{"compound": "amorphous indium-zinc oxide (1:5 In:Zn)", "system": "O atom (bonded to 1 In and 3 Zn at 1.97 to 2.20 Å), defect-free, quenched sample 2", "method": "HSE06 on r²SCAN geometries", "remark": "such values missed their lab check; a learned potential made the glass", "electric quadrupole coupling constant C_Q of the O-17 nucleus [MHz]": 2.36}
{"compound": "thiophene adsorbed on bare Si(100), with buckled dimers (p(2×2))", "system": "coverage 0.85 per nm², intact", "method": "r²SCAN+rVV10", "shortest adsorbate–surface C–Si distance [Å]": 1.95, "largest change in C-C bond length on adsorption [Å]": 0.194, "largest adsorption-induced change in S-C bond length [Å]": 0.126, "largest adsorption-induced change in C-H bond length [Å]": 0.013}
{"compound": "Ca in place of Hf paired with a vacancy of O at the 180° domain wall on (010) in polar orthorhombic (Pca21) Hf0.5Zr0.5O2", "system": "with the tetragonal pattern reversed and the polar layers in register, which is locally Pbca, cations ordered in planes that alternate along c, charge 0, defect at (0, 0, 0) and (0.25, -0.25, 0.25) of the non-polar parent's cell, 3-fold O site, one defect per 53 Å² of wall, wall moving with oxygen crossing the cation plane", "method": "r²SCAN+rVV10", "remark": "not checked against measurements", "activation energy for the domain wall to step through the defect (easier direction) [eV]": 0.803, "E_b (wall step through the defect, harder direction) [eV]": 0.925, "overall energy barrier for the domain wall to pass the defect, easier direction [eV]": 0.841, "E_a for domain-wall motion past the defect (overall, hard direction) [eV]": 0.925, "intrinsic domain-wall motion barrier (no defect) for the same wall area [eV]": 0.743}
{"compound": "the gas-phase reaction YCl2(NHMe) → YCl2 + NHMe", "method": "a collision-limit estimate on r²SCAN-D4//PBE0-D3(BJ)", "remark": "not checked against measurements", "log₁₀ of the upper-bound high-pressure-limit rate coefficient in s⁻¹ at 200 °C": -22.5, "log₁₀ of the upper-bound high-pressure-limit rate coefficient in s⁻¹ at 300 °C": -15.3, "log₁₀ of the upper-bound high-pressure-limit rate coefficient in s⁻¹ at 400 °C": -10.3}